Simulation summary

[MACE-MPA-0 (machine-learned potential)] hafnium zirconium nitride HfZrN (Cmmm), -2.4% biaxial strain in the (100) plane: strain energy = 21.97 meV atom⁻¹, average of the two in-plane principal stresses (tension taken as positive) = -9.711 GPa
[MACE-MPA-0 (machine-learned potential)] Bi2O2Se (I4/mmm): G_VRH = 18.12 GPa, Young's modulus (Voigt–Reuss–Hill average) = 50.89 GPa, elastic constant C11 = 149.2 GPa, elastic constant C12 = 79.08 GPa, elastic constant C13 = 53.98 GPa, elastic constant C33 = 129.5 GPa; vs experiment: Young's modulus = 59.9 GPa
[B3PW91] CsRbI2 (P-3m1), on the lattice of CsRbBr2: computed bandgap energy = 5.81 eV
[HSE06] Sr2HfSnO6 (Fm-3m): computed bandgap energy = 5.77 eV
[PBEsol] delafossite ScCuO2 (R-3m), +1.2% uniaxial strain along [0001]: mean ε_trans = -0.436 %
[revPBE+D3(BJ)] perovskite SnSrO₃ (Pnma): CBM effective mass = 0.40 m0
[MACE-MPA-0+D3(BJ) (machine-learned potential)] TiPtS4 (P2/m): wavenumber of the lowest-lying optical phonon at the Brillouin zone centre (negative if imaginary) = -65.75 1/cm
[PBEsol] Ca2HfPtO6 (C2/m): ρ_calc = 7.744 g cm⁻³, mean distance to the closest neighbouring atom = 2.094 Å, cell parameter a = 10.03 Å, length of lattice vector b = 3.132 Å, unit-cell edge length c = 7.508 Å, β angle of the conventional unit cell = 90.07 degrees
[MS2] HfMoCN (R3m), on the lattice of TiHfCN: electronic density of states near the Fermi level (within about 0.2 eV) = 0.356 states/eV per atom, Fermi velocity averaged over the Fermi surface = 5.494 10⁵ m/s
[PBE] titanium vanadium silicide Ti₃VSi₄ (Pmmm), -1.5% biaxial strain in the (010) plane: cell parameter a = 3.481 Å, length of lattice vector b = 4.331 Å, unit-cell edge length c = 7.446 Å, ρ_calc = 4.540 g cm⁻³, mean distance to the closest neighbouring atom = 2.536 Å, minimum first-shell distance around V = 2.517 Å
[Stillinger-Weber (force field)] Zn₆SeTe₅ (P3m1), +2% uniaxial strain along [1-100]: strain energy = 2.059 meV atom⁻¹, uniaxial stress σ (positive in tension) = 1.188 GPa
[PBEsol] indium silver fluoride In₂AgF₃ (P3̄m1): CBM effective mass = 0.30 m0
[rev-vdW-DF2] WNbSe₂Te₂ (P3m1): cell parameter a = 3.488 Å, unit-cell edge length c = 13.41 Å, ρ_calc = 8.104 g cm⁻³, mean distance to the closest neighbouring atom = 2.644 Å, minimum first-shell distance around Te = 2.740 Å, largest Te–ligand distance in the first coordination shell = 2.796 Å
[LAK] cadmium manganese telluride CdMn₅Te₆ (C2/m): magnetic moment per atom = 1.94 μ_B/atom
[PET-MAD-S 1.6 (machine-learned potential)] ordered Ga₀.₂₅Al₀.₇₅As (Amm2), -1.2% biaxial strain in the (100) plane: wavenumber of the lowest-lying optical phonon at the Brillouin zone centre (negative if imaginary) = 64.24 1/cm
[HSE06@PBE] ordered W₀.₅Mo₀.₅Te₂ (P6̄m2), +1.6% biaxial strain in the (0001) plane, other dimensions held: computed minimum direct band gap = 1.309 eV